La2PtCuGe4 in Amm2 by DFT-r2SCAN -> La 5d partial density of states at the Fermi level per eV per La atom 0.34, La 4f partial density of states at the Fermi level per eV per La atom 0.093, Pt 5d partial density of states at the Fermi level per eV per Pt atom 0.21, Cu 3d partial density of states at the Fermi level per eV per Cu atom 0.12, Ge 4s partial density of states at the Fermi level per eV per Ge atom 0.048, Ge 4p partial density of states at the Fermi level per eV per Ge atom 0.25
LaGaSn in P3m1 by DFT-r2SCAN -> La 5d partial density of states at the Fermi level per eV per La atom 0.053, La 4f partial density of states at the Fermi level per eV per La atom 0.011, Ga 4s partial density of states at the Fermi level per eV per Ga atom 0.006, Ga 4p partial density of states at the Fermi level per eV per Ga atom 0.014, Sn 5s partial density of states at the Fermi level per eV per Sn atom 0.002, Sn 5p partial density of states at the Fermi level per eV per Sn atom 0.024
Ag4Al7 in Cm by DFT-r2SCAN -> Ag 4d partial density of states at the Fermi level per eV per Ag atom 0.061, Al 3p partial density of states at the Fermi level per eV per Al atom 0.24
Co2CrTe6 in R3 by DFT-r2SCAN -> Co 3d partial density of states at the Fermi level per eV per Co atom 0.95, Cr 3d partial density of states at the Fermi level per eV per Cr atom 0.36, Te 5s partial density of states at the Fermi level per eV per Te atom 0.023, Te 5p partial density of states at the Fermi level per eV per Te atom 0.51